GGA-PBEsol gives MgScAu₂ in P6₃/mmc, no. 194 a min. optical phonon freq. at Γ (imag. as negative) of 48.93 1/cm, a basal-plane ρe-ph at 300 K of 20.87 uOhm cm, a c-axis resistivity due to electron-phonon scattering at 300 K of 23.73 uOhm cm, a λ of 0.344 and a conduction-electron mean free path at 300 K of 6.314 nm. HSE06+D3(BJ) gives ordered SiS₀.₅Te₁.₅ in Cm, no. 8 a theoretical direct gap Eg,dir of 1.344 eV and a harmonic mean of the directional hole effective masses of 0.988 m_e. GGA-PBEsol predicts that Hf₂Ge in I4/mcm, no. 140 (-3% equibiaxial strain in (001), other strain components zero) has a min. optical phonon freq. at Γ (imag. as negative) of 101.2 1/cm. PBEsol+SOC predicts that Mn2AlB2 MAB phase in Cmmm (+2% uniaxial strain along [100]) has a magnetization M of 0.1 μ_B/atom. rMS-RPBEl predicts that Li6SbAs in P4/mmm (1 + 1 superlattice) has a harmonic mean of the directional hole effective masses of 0.316 m_e. PET-OMat-S (machine-learned potential) predicts that LiNi₂As₂ in Fmmm, no. 69 has a volume per atom of 16 Å^3/atom. HSE predicts that RhPd₅ in P4/mmm, no. 123 (-3% equibiaxial strain in (100), other strain components zero) has a min. optical phonon freq. at Γ (imag. as negative) of 73.45 1/cm. SG4 gives PbZn4Te5 in Imm2 (on the lattice of HgZn4Te5) a theoretical direct gap Eg,dir of 1.488 eV. GGA-PBEsol gives NaPdPS₄ in I4/mcm, no. 140 a formation energy of -0.6 eV/atom. EAM (force field) predicts that MoNiCuAl in F4̄3m, no. 216 (remark: without LO-TO splitting) has a highest phonon wavenumber at q = 0 (without LO–TO splitting) of 268 1/cm. GGA-PBEsol gives Al5P4As in R3m a polycrystalline shear wave velocity of 4.095 km/s and a ΘD (elastic) of 492.7 K. LDA predicts that Be2CuAlTe4 in I-42m (at 4.5 GPa) has a volume per atom of 22 Å^3/atom. SevenNet-0 (machine-learned potential) gives LaNiO2 in P4/mmm (remark: without LO-TO splitting) a highest phonon wavenumber at q = 0 (without LO–TO splitting) of 427 1/cm. GGA-PBEsol predicts that Ti₂PtAuIn₂ in P6̄m2, no. 187 (remark: without LO-TO splitting) has a highest phonon wavenumber at q = 0 (without LO–TO splitting) of 226 1/cm. rVV10 gives PdPtSn₂S₈ in P1̄, no. 2 ((100) biaxial strain, ε = +1.2%) (remark: without LO-TO splitting) a highest phonon wavenumber at q = 0 (without LO–TO splitting) of 313 1/cm. HSE predicts that Cd₂ZnS₃ in P3m1, no. 156 has a min. optical phonon freq. at Γ (imag. as negative) of 41.04 1/cm. HSE predicts that AuLi4 in I4/mmm (on the lattice of AuMg4) (remark: doubtful: it relaxed to a cell whose proportions differ from the given one's by over 8%) has an electronic density of states near the Fermi level (within about 0.2 eV) of 0.321 states/eV per atom. PET-OMAD-S (machine-learned potential) gives MgCd₄SSe₄ in R3m, no. 160 a min. optical phonon freq. at Γ (imag. as negative) of 23.36 1/cm. GGA-PBEsol gives Ba₃SrAu₂O₄Cl₂ in Cm, no. 8 a min. optical phonon freq. at Γ (imag. as negative) of 40.49 1/cm, a mean clamped-ion dielectric constant of 3.818 and a directionally averaged long-wavelength refractive index of 1.954. r²SCAN+rVV10 predicts that TaMo2Mn in Immm has an electronic density of states near the Fermi level (within about 0.2 eV) of 0.581 states/eV per atom and a Fermi velocity averaged over the Fermi surface of 5.978 10⁵ m/s. LDA predicts that HgP₂ in Pna2₁, no. 33 (+1.5% strain applied along the [001] axis) has a theoretical direct gap Eg,dir of 1.161 eV. PBEsol on HSE06 bands + SOC gives MgZnO2 in P4/mmm (remark: doubtful) an electron mobility averaged over all directions at 300 K of 320.9 cm²/(V s), an in-plane (basal) electron mobility at 300 K of 321.7 cm²/(V s) and a mobility of electrons parallel to the c axis at T = 300 K of 319.3 cm²/(V s). AM05 predicts that Zr₃VN₄ in Pmm2, no. 25 has a volume per atom of 11 Å^3/atom. r²SCAN gives Sr₂MnTeO₆ in Fm3̄m, no. 225 (remark: not the ground state) a formation energy of -2.3 eV/atom.